monoclinic HfO2 in #14, oxygen–hafnium divacancy (VO–VHf), O site type: 3 × Hf at mean 2.08 Å, spin polarization 1 μB at q = +1 and 0 μB at q = 0 / DFT (r2SCAN) (remark: such barriers missed their lab check, and real ones can be far lower) / classical electron-capture energy barrier from the crossing of the configuration-coordinate curves, initial charge +1: 2.45 eV
monoclinic ZrO2, C interstitial defect (C(i)), overall spin moment 1 μB when the defect charge is +1, 0 μB when it is 0 / HISS (remark: one charge is never the lowest (negative U); such barriers missed their lab check, and real ones can be far lower) / classical electron-capture energy barrier from the crossing of the configuration-coordinate curves, initial charge +1: 0.02 eV / Marcus electron-capture barrier, q = +1: 0.02 eV
ordered Hf0.5Zr0.5O2 in #7, H-W pair (H(i)–W(Hf)), spin magnetic moments of 2 and 1 μB in charge states -1 and -2, respectively, metastable in charge state -1 / DFT (r2SCAN) (remark: the host also self-traps holes; such barriers missed their lab check, and real ones can be far lower) / classical barrier to hole trapping by the defect in charge state -2, from configuration-coordinate curves: 2.40 eV / ΔEb for h⁺ capture (Marcus), initial charge state -2: 1.61 eV
4H-SiC in #186, P-Mg pair (PC–MgSi), on the quasi-cubic site of C and the quasi-cubic site of Si, net spin 3 μB at charge +2 and 2 μB at charge +1 / hybrid DFT (HSE06) (remark: the spin is unsure; such barriers missed their lab check, and real ones can be far lower) / classical barrier to hole trapping by the defect in charge state +1, from configuration-coordinate curves: 0.06 eV / ΔEb for h⁺ capture (Marcus), initial charge state +1: 0.06 eV
wurtzite AlN, vacancy-Ge pair (VN–GeAl), spin magnetic moments of 1 and 0 μB in charge states -1 and -2, respectively, metastable in charge state -1 / hybrid DFT (HSE06) (remark: one charge is never the lowest (negative U); such barriers missed their lab check, and real ones can be far lower) / classical electron-capture energy barrier from the crossing of the configuration-coordinate curves, initial charge -1: 0.06 eV / Marcus electron-capture barrier, q = -1: 0.05 eV
h-BN, O substituting for N (ON), overall spin moment 0 μB when the defect charge is +1, 1 μB when it is 0 / HISS (remark: the carrier changes its orbital on the way; from an extrapolated curve; such barriers missed their lab check, and real ones can be far lower) / classical electron-capture energy barrier from the crossing of the configuration-coordinate curves, initial charge +1: 0.03 eV / Marcus electron-capture barrier, q = +1: 0.05 eV / ΔEb for h⁺ capture (Marcus), initial charge state 0: 2.48 eV
zinc-blende GaAs, vacancy-Sn pair (VGa–SnGa), overall spin moment 2 μB when the defect charge is 0, 1 μB when it is -1 / hybrid DFT (HSE06) (remark: the carrier changes its orbital on the way; from an extrapolated curve; such barriers missed their lab check, and real ones can be far lower) / classical electron-capture energy barrier from the crossing of the configuration-coordinate curves, initial charge 0: 1.27 eV / classical barrier to hole trapping by the defect in charge state -1, from configuration-coordinate curves: 0.10 eV
cubic Y2O3 in #206, Ca substituting for Y (CaY), Y site type: 6 × O at mean 2.28 Å, spin polarization 2 μB at q = +1 and 1 μB at q = 0 / HISS (remark: the same atoms are lower as another defect; the host also self-traps holes; from an extrapolated curve; such barriers missed their lab check, and real ones can be far lower) / classical barrier to hole trapping by the defect in charge state 0, from configuration-coordinate curves: 0.04 eV / ΔEb for h⁺ capture (Marcus), initial charge state 0: 0.04 eV
low quartz (SiO2), Sn-S pair (SnSi–SO), spin magnetic moments of 1 and 0 μB in charge states +3 and +2, respectively, metastable in charge state +3 / DFT (r2SCAN) (remark: it has rearranged away from the named sites; one charge is never the lowest (negative U); an unsure charge correction; one charge would lose its carrier to a band; such barriers missed their lab check, and real ones can be far lower) / classical barrier to hole trapping by the defect in charge state +2, from configuration-coordinate curves: 0.65 eV
rhombohedral LaAlO3, Ni substituting for Al (NiAl), overall spin moment 0 μB when the defect charge is +1, 1 μB when it is 0 / DFT (r2SCAN) (remark: from an extrapolated curve; such barriers missed their lab check, and real ones can be far lower) / classical electron-capture energy barrier from the crossing of the configuration-coordinate curves, initial charge +1: 1.43 eV
Ga1 In1 O4 Zn1 in #10, O-W pair (O(i)–W(In)), ordered-cation cell, In site, coordination number 6 (O), d_avg = 2.19 Å, M = 1 μB (q = +2), M = 0 μB (q = +1), metastable at q = +2 / HISS (remark: one charge is never the lowest (negative U); such barriers missed their lab check, and real ones can be far lower) / classical electron-capture energy barrier from the crossing of the configuration-coordinate curves, initial charge +2: 0.21 eV / Marcus electron-capture barrier, q = +2: 0.25 eV / classical barrier to hole trapping by the defect in charge state +1, from configuration-coordinate curves: 0.07 eV / ΔEb for h⁺ capture (Marcus), initial charge state +1: 0.07 eV
rutile SnO2 in P42/mnm, Hg on Sn's site, net spin 1 μB at charge -1 and 0 μB at charge -2 / DFT (r2SCAN) (remark: such barriers missed their lab check, and real ones can be far lower) / classical electron-capture energy barrier from the crossing of the configuration-coordinate curves, initial charge -1: 0.09 eV / Marcus electron-capture barrier, q = -1: 0.09 eV / ΔEb for h⁺ capture (Marcus), initial charge state -2: 0.29 eV
beta-Ga2O3 in C2/m, Ca on Ga's site next to a vacancy of O, on the O site with 3 Ga neighbours at a mean 1.91 Å and the Ga site with 6 O neighbours at a mean 2.00 Å, net spin 0 μB at charge +1 and 1 μB at charge 0 / HISS (remark: one charge is never the lowest (negative U); one vibration describes it poorly; the host also self-traps holes; such barriers missed their lab check, and real ones can be far lower) / classical barrier to hole trapping by the defect in charge state 0, from configuration-coordinate curves: 1.00 eV
α-Al2O3 in R-3c, Re on Al's site, net spin 1 μB at charge -3 and 0 μB at charge -4 / HISS (remark: one charge is never the lowest (negative U); an unsure charge correction; such barriers missed their lab check, and real ones can be far lower) / classical electron-capture energy barrier from the crossing of the configuration-coordinate curves, initial charge -3: 0.10 eV / Marcus electron-capture barrier, q = -3: 0.04 eV
bixbyite In2O3 in #206, N substituting for O (NO), overall spin moment 0 μB when the defect charge is +5, 1 μB when it is +4 / DD-r2SCAN (remark: it has rearranged away from the named sites; an unsure charge correction; the same atoms are lower as another defect; from an extrapolated curve; such barriers missed their lab check, and real ones can be far lower) / classical electron-capture energy barrier from the crossing of the configuration-coordinate curves, initial charge +5: 0.41 eV
rutile TiO2 in P42/mnm, interstitial H, net spin 0 μB at charge +1 and 1 μB at charge 0 / hybrid DFT (HSE06) (remark: depends on the cell's size; from an extrapolated curve; such barriers missed their lab check, and real ones can be far lower) / classical electron-capture energy barrier from the crossing of the configuration-coordinate curves, initial charge +1: 0.12 eV / Marcus electron-capture barrier, q = +1: 0.13 eV
Si-I, Te-Ga pair (TeSi–GaSi), overall spin moment 0 μB when the defect charge is +1, 1 μB when it is 0 / hybrid DFT (HSE06) (remark: depends on the cell's size; such barriers missed their lab check, and real ones can be far lower) / classical electron-capture energy barrier from the crossing of the configuration-coordinate curves, initial charge +1: 0.03 eV / Marcus electron-capture barrier, q = +1: 0.02 eV
beta-Si3N4, C-B pair (CSi–BSi), overall spin moment 0 μB when the defect charge is -1, 1 μB when it is -2 / DD-r2SCAN (remark: the pair isn't bound at some charges; from an extrapolated curve; such barriers missed their lab check, and real ones can be far lower) / classical electron-capture energy barrier from the crossing of the configuration-coordinate curves, initial charge -1: 0.05 eV
HfSiO4 in I41/amd, Sb on Hf's site, net spin 0 μB at charge +1 and 1 μB at charge 0 / HISS (remark: one charge is never the lowest (negative U); from an extrapolated curve; such barriers missed their lab check, and real ones can be far lower) / classical electron-capture energy barrier from the crossing of the configuration-coordinate curves, initial charge +1: 1.10 eV
cubic Sc2O3 in #206, F substituting for O (FO), overall spin moment 1 μB when the defect charge is 0, 0 μB when it is -1 / DFT (r2SCAN) (remark: one charge would lose its carrier to a band; such barriers missed their lab check, and real ones can be far lower) / classical electron-capture energy barrier from the crossing of the configuration-coordinate curves, initial charge 0: 0.26 eV
zinc-blende Si0.5Ge0.5 in #216, vacancy-B pair (VSi–BSi), chemically ordered alloy, total spin moment of 1 μ_B in the -2 charge state and 0 μ_B in the -3 charge state / DFT (r2SCAN) (remark: the spin is unsure; the same atoms are lower as another defect; the pair isn't bound at some charges; one charge would lose its carrier to a band; such barriers missed their lab check, and real ones can be far lower) / classical electron-capture energy barrier from the crossing of the configuration-coordinate curves, initial charge -2: 0.07 eV / Marcus electron-capture barrier, q = -2: 0.07 eV
A-type La2O3, Ni substituting for La (NiLa), overall spin moment 3 μB when the defect charge is 0, 2 μB when it is -1 / HISS (remark: the carrier changes its orbital on the way; from an extrapolated curve; such barriers missed their lab check, and real ones can be far lower) / classical electron-capture energy barrier from the crossing of the configuration-coordinate curves, initial charge 0: 1.30 eV
wurtzite GaN in P63mc, P on N's site next to interstitial F, net spin 0 μB at charge +3 and 1 μB at charge +2, in a metastable form at charge +3 / hybrid DFT (HSE06) (remark: it has rearranged away from the named sites; one charge is never the lowest (negative U); such barriers missed their lab check, and real ones can be far lower) / classical electron-capture energy barrier from the crossing of the configuration-coordinate curves, initial charge +3: 1.89 eV / Marcus electron-capture barrier, q = +3: 2.27 eV / classical barrier to hole trapping by the defect in charge state +2, from configuration-coordinate curves: 0.07 eV / ΔEb for h⁺ capture (Marcus), initial charge state +2: 0.07 eV
wurtzite ZnO, vacancy-Ag pair (VZn–AgZn), overall spin moment 0 μB when the defect charge is -1, 1 μB when it is -2 / HISS (remark: a lower electronic state was found; such barriers missed their lab check, and real ones can be far lower) / classical electron-capture energy barrier from the crossing of the configuration-coordinate curves, initial charge -1: 0.50 eV / Marcus electron-capture barrier, q = -1: 0.57 eV / classical barrier to hole trapping by the defect in charge state -2, from configuration-coordinate curves: 0.17 eV / ΔEb for h⁺ capture (Marcus), initial charge state -2: 0.11 eV